Computed values

r2SCAN run on As dangling bond (backed by one Al, one Ga and one In) near the interface of Al₂O₃ on As-terminated In₀.₅Ga₀.₅As(001), 1.1 Å beneath the top (001) surface of In₀.₅Ga₀.₅As, As-terminated, in contact with Al₂O₃, interface 1 (remark: one site in one model; shallow levels aren't counted) finished: lowest-energy charge state over the entire In₀.₅Ga₀.₅As bandgap = 1 e